DFT results

With PBEsol, we obtain for a symmetric Σ5 [001] tilt grain boundary on the (210) plane of CsCl-type NiAl containing Mn in place of Al (1.36 solute atoms per nm²) a magnetic moment of the Mn impurity of 3.32 μ_B.